DFT (PBEsol) predicts that Ag3Ni3TeO8 (space group C2/m) has a density of states within about 0.4 eV of the Fermi level of 0.261 states/eV per atom and a largest spin moment on one atom of 1.318 μB.

MVS gives Mo3TiTe8 (space group Pmm2) a density of states within about 0.4 eV of the Fermi level of 0.402 states/eV per atom.

DFT (PBEsol) gives Ir2La3 (space group R-3) a density of states within about 0.4 eV of the Fermi level of 0.797 states/eV per atom.

HSE12s predicts that a neutral Sr vacancy in Sr3PtGa3Ge2 (space group P31m) (27-atom cell) has a density of states within about 0.4 eV of the Fermi level of 0.308 states/eV per atom.

rev-vdW-DF2 gives MoHf5N6 (space group P-62m) a density of states within about 0.4 eV of the Fermi level of 0.334 states/eV per atom.

DFT (PBEsol) gives Ta substituting for Hf (6-fold site) in Hf3Ge2 (space group P4/mbm) (1 in 18) a density of states within about 0.4 eV of the Fermi level of 0.630 states/eV per atom.

r2SCAN meta-GGA gives a neutral Au-on-Sn antisite (next to 4 Au and 8 Pd) in Pd7Au6Sn3 (space group P4/mmm) (32-atom cell) a density of states within about 0.4 eV of the Fermi level of 0.316 states/eV per atom.

HSE12 predicts that a neutral C vacancy (site 1 of 3) in TiTa3Nb2C3 (space group P3m1) (36-atom cell) has a density of states within about 0.4 eV of the Fermi level of 0.375 states/eV per atom.

HSE06 hybrid DFT gives Zn substituting for Au (next to 10 Mg) in Mg5Au3 (space group I4/mcm) (5.56% Zn) a density of states within about 0.4 eV of the Fermi level of 0.217 states/eV per atom.

r2SCAN meta-GGA predicts that rhodium replacing tungsten in Al12W (space group Im-3) (on 1 of 4 sublattice sites) (remark: doubtful) has a density of states within about 0.4 eV of the Fermi level of 0.275 states/eV per atom.

r2SCAN+rVV10 gives GaRu4Zr3 (space group C2/m) a density of states within about 0.4 eV of the Fermi level of 0.383 states/eV per atom.

DFT-LDA predicts that a neutral P interstitial in La5PSe4 (space group I4/mmm) (30-atom cell) has a density of states within about 0.4 eV of the Fermi level of 0.362 states/eV per atom.

r2SCAN meta-GGA predicts that a neutral iron-on-titanium antisite defect in Al3FeTi2 (space group P63/mmc) (36-atom simulation cell) (remark: doubtful) has a density of states within about 0.4 eV of the Fermi level of 0.749 states/eV per atom, a spin polarisation near the Fermi level of 3.54 %, a net spin moment of the cell of 10.77 μB and a largest spin moment on one atom of 3.099 μB.

r2SCAN meta-GGA gives molybdenum replacing hafnium in Nb2HfP (space group Cmcm) (on 1 of 6 sublattice sites) a density of states within about 0.4 eV of the Fermi level of 0.443 states/eV per atom.

DFT (PBEsol) predicts that AgCo2Nb4 (space group Cmmm) has a density of states within about 0.4 eV of the Fermi level of 1.036 states/eV per atom, a shear modulus (Hill average) of 99.61 GPa, a Young's modulus (Hill average) of 258.0 GPa, a highest zone-centre vibration of the computed cell of 336.1 cm⁻¹, an energy of mixing from Nb4Co3 and Nb4Ag3 in the P6/mmm structure of 66.16 meV/atom and a Poisson's ratio (Hill average) of 0.295.

r2SCAN meta-GGA gives a neutral N interstitial in VB (space group Pnma) (32-atom cell) a density of states within about 0.4 eV of the Fermi level of 0.331 states/eV per atom.

r2SCAN meta-GGA gives a neutral Ag-on-Pd antisite in Pd3Ag2S (space group P4132) (24-atom cell) a density of states within about 0.4 eV of the Fermi level of 0.312 states/eV per atom.

rMS-RPBEl predicts that Al2CuHf (space group P4/mmm) has a density of states within about 0.4 eV of the Fermi level of 0.369 states/eV per atom.

MS-PBEl gives arsenic replacing carbon (site 1 of 3) in SnSi5C3Ge3 (space group Pmm2) (on 1 of 12 sublattice sites) a density of states within about 0.4 eV of the Fermi level of 0.085 states/eV per atom.

r2SCAN meta-GGA predicts that a neutral H interstitial in SrLa2Ag2Al7 (space group C2/m) (36-atom cell) has a density of states within about 0.4 eV of the Fermi level of 0.385 states/eV per atom.

HSE06 hybrid DFT predicts that NbS (space group P-3m1) has a density of states within about 0.4 eV of the Fermi level of 0.497 states/eV per atom.

DFT (PBEsol) predicts that GaAl3Pd2Sc3 (space group P-6) has a density of states within about 0.4 eV of the Fermi level of 0.590 states/eV per atom.

rev-vdW-DF2 gives RuKOCl4 (space group C2/m) (remark: doubtful: it relaxed to a cell whose proportions differ from the given one's by over 8%) a density of states within about 0.4 eV of the Fermi level of 0.647 states/eV per atom, a spin polarisation near the Fermi level of -17.20 % and a largest spin moment on one atom of 0.485 μB.

DFT-LDA predicts that W8Nb2Ta (space group C2/m) has a density of states within about 0.4 eV of the Fermi level of 0.441 states/eV per atom.

DFT (PBEsol) predicts that phosphorus replacing carbon (site 1 of 3) in HfTiCN (space group P4mm) (on 1 of 12 sublattice sites) has a density of states within about 0.4 eV of the Fermi level of 0.308 states/eV per atom.

r2SCAN meta-GGA gives indium replacing magnesium in SnLaMg (space group P63/mmc) (on 1 of 12 sublattice sites) a density of states within about 0.4 eV of the Fermi level of 0.510 states/eV per atom.

r2SCAN meta-GGA gives Ir4Co5 (space group I4/mmm) a density of states within about 0.4 eV of the Fermi level of 1.108 states/eV per atom, a spin polarisation near the Fermi level of -29.89 % and a largest spin moment on one atom of 1.940 μB.

HISS predicts that a neutral tin-on-indium antisite defect (site 2 of 4) in ordered In4.5Ga0.5Sn (space group P4/mmm) (24-atom simulation cell) has a density of states within about 0.4 eV of the Fermi level of 0.431 states/eV per atom.

HSE12s gives gallium replacing tin in SnNi4Sr2As3 (space group P-4m2) (on 1 of 4 sublattice sites) a density of states within about 0.4 eV of the Fermi level of 0.410 states/eV per atom.

DFT (PBEsol) predicts that hafnium replacing aluminum (6-fold site) in Al3Pt2 (space group P-3m1) (on 1 of 18 sublattice sites) has a density of states within about 0.4 eV of the Fermi level of 0.223 states/eV per atom.

r2SCAN meta-GGA gives In6La5Sr (space group Immm) a density of states within about 0.4 eV of the Fermi level of 0.642 states/eV per atom.

HISS gives α-Cr a density of states within about 0.4 eV of the Fermi level of 0.362 states/eV per atom.